DFT results

Q: What does PET-OMAD-S (machine-learned potential) give for Ag₄Nb (I4/m) ((001)-plane biaxial strain: -1%)?
A: The V/N is 16.6 Å^3/atom.